N2 Ti1 Zr1 (#166), neutral Ti antisite on the Zr site (Ti_Zr), 28-atom supercell, referenced to the pure elements by MACE-MPA-0 (machine-learned potential) => formation energy -0.01 eV
Pb2Si3C5 (C2), neutral C vacancy (site 2 of 3), 30-atom cell, from the pure elements by SCAN (remark: doubtful: it includes the strain energy of another functional's geometry) => formation energy 1.21 eV
Be1 O4 Zn3 (#121), neutral Zn vacancy (V_Zn) (site 1 of 2), 32-atom supercell, referenced to the pure elements by BLYP (remark: doubtful: it includes the strain energy of another functional's geometry) => formation energy 4.51 eV
Hf1 K1 Li1 N2 (#25), neutral Hf vacancy (V_Hf), 30-atom supercell, referenced to the pure elements by DFT-PBEsol (remark: doubtful: it includes the strain energy of another functional's geometry) => formation energy 10.60 eV
Ag1 Cu7 O4 (#10), neutral Cu vacancy (V_Cu) (site 2 of 4), 24-atom supercell, referenced to the pure elements by DFT (LDA) (remark: doubtful: it includes the strain energy of another functional's geometry) => formation energy 0.90 eV
Ge1 O4 Sn1 (#31), neutral Sn vacancy (V_Sn), 24-atom supercell, referenced to the pure elements by DFT-PBEsol => formation energy 11.63 eV
Cs1 Rb1 Se4 Te1 (#8), neutral Te antisite on the Se site (Te_Se) (site 1 of 2), 28-atom supercell, referenced to the pure elements by DFT-PBE (remark: doubtful: it includes the strain energy of another functional's geometry) => formation energy 0.27 eV
GeSb2Te4 (R3m), neutral Sb vacancy (site 2 of 2), 28-atom cell, from the pure elements by rev-vdW-DF2 => formation energy 0.95 eV